Crystal, Symmetry, Functional, Magnetic moment per atom [μB/atom]
barium metasilicate (BaSiO₃), "P1̄, #2", r2SCAN, 0.00
NiPdSi, "P4/nmm, #129", r2SCAN, 0.00
Mg4HgSe5, R3m, HSE06, 0.00
potassium hexafluorophosphate (KPF₆), "R3̄, #148", r2SCAN, 0.00
PdThTe₂, "P3m1, #156", rev-vdW-DF2, 0.00
MgGa₂SiAs₄, "I4̄2m, #121", r2SCAN+rVV10, 0.00
SbSe₂, "Cmc2₁, #36", r2SCAN+rVV10, 0.00
CuCdAlTe3, Cm, r2SCAN, 0.00